first transition state in the aqueous cleavage of the Si-Si bond of Si(SiH3)(OH)F-SiH3 (a cluster model of silicon) by HF, 3 further explicit waters, etchant at 1 mol/L, associative path; at this point: Si-F forms and 2 H transfers; ωB97M-V/SMD//B3LYP-D4; Si-Si Wiberg bond order (bond to the leaving group) 0.93; net atomic charge of the silicon centre from intrinsic atomic orbitals 1.13 e; IAO charge on the leaving Si 0.33 e; Wiberg bond index (WBI) for the incipient Si–F bond 0.17
fully passivated Si(100)-2×1 with one OH on each dimer atom along one side of the row and one H on each along the other, band of the rock of CH3 bonded to Si (mixed with the antisymmetric Si-C stretch of CH3 bonded to Si; the 3rd highest in wavenumber of 3 such; 3 modes per cell) at the reacting site after the step O-H* + SiMe3(NMe2) → O-SiMe3* + HNMe2, 1.2 nm² cell; r2SCAN+rVV10 (remark: the product may have lower forms); participation of the named motion in the band 71 %
SrIrIn₂ (space group Cmcm), r2SCAN structure, axes a < c < b; LAK; Fermi velocity averaged over the Fermi surface 6.21 ×10⁵ m/s
heavily thallium-doped SiGe (F-43m, 1.5×10²¹ dopant atoms/cm³ on 6.25% of the germanium sites), ordered alloy, periodic array of neutral dopants, at the undoped r2SCAN lattice, no spin-orbit coupling; r²SCAN (remark: the same calculation in HSE06 missed its lab check); optical m* (undoped host, RBA, same hole density p) 0.347 m_0; unscreened plasma energy of the undoped host in the rigid-band approximation at the same hole concentration 2.41 eV
fcc Cu Σ11 (113)[11̄0] symmetric tilt GB with Zn at the boundary, substituting for Cu, 3.14 solute atoms per nm²; LAK + Landauer transport (remark: the same calculation in r2SCAN missed its lab check on pure metals' clean boundaries; may not be converged); segregation-induced change in GB specific resistance 0.0138 fΩ m²; resistance-area product 0.0808 fΩ m²; average electron reflection coefficient 8.38 %; areal Landauer conductance 1.037 ×10¹⁵ S/m²
α-Al₂O₃(0001) hydroxylated to 15.3 bridge-bonded OH per nm², ordered monolayer of the aminosilane C12H29NSi (O-H* + R-SiMe2(NMe2) → O-SiMe2R* + HNMe2, R = octyl), 2.56 molecules per nm², 2 per cell; r2SCAN+rVV10 on rev-vdW-DF2 geometries (remark: not checked against measurements); reaction energy per molecule relative to the uncoated surface and gas-phase molecules (negative = favorable) -0.84 eV
freestanding (111)-oriented ZrO₂ thin film 2 cation layers thick, cut from the ferroelectric orthorhombic Pca2_1 phase, polar axis c, with 4 × (O replaced by 2 F) on each face per 46 Å² cell, faces named by its polarization as cut; r2SCAN+rVV10 (remark: not checked against measurements); energy of the parent bulk crystal relative to the bulk monoclinic (P21/c) phase 34.8 meV per cation
freestanding (111)-oriented cubic fluorite CeO₂ (Fm-3m) film 5 cation layers thick, with 1 NH3 taken up on each face per 51 Å² cell; LDA on r2SCAN+rVV10 geometries (remark: not checked against measurements; sensitive to the arrangement of H); magnitude of the vacuum-level step across the film 0.00 eV